Simulation summary

We ran DFT-r2SCAN on NpSn3 (space group Pm-3m) and found that its magnetization M is 0.0 Bohr magnetons per atom.

We ran DFT-PBEsol on Cl6 Ni2 Pb1 (space group P$\bar{3}$1m) and found that its calculated E$_{gap}$ is 0.7 eV.

When I4 Na2 Pb1 (space group Imma) (Imma chemical order, 62% hetero-pairs) is calculated with DFT-r2SCAN, the average electron effective mass is 0.21 m0.

When Pd3 Pt3 Y2 (space group Pmmm) is calculated with DFT-HSE06, the DOS within ~0.2 eV of E$_{F}$ is 0.291 states/eV per atom.

When C51H33Cl3O4S4 (space group P1) is calculated with MGGAC, the average electron effective mass is 5.85 m0.

When C4 Nb2 Si1 Ta1 (space group P3m1) (P3m1 chemical order, 20% hetero-pairs) is calculated with SevenNet-l3i5 (machine-learned potential), the atomic volume is 13 Å³ per atom.

When SrZnSn (space group P-6m2) is calculated with DFT-r2SCAN, the DOS within ~0.2 eV of E$_{F}$ is 0.365 states/eV per atom.

We ran LAK on Ag3 Li1 Sc4 (space group P4/mmm) and found that its DOS within ~0.2 eV of E$_{F}$ is 0.762 states/eV per atom.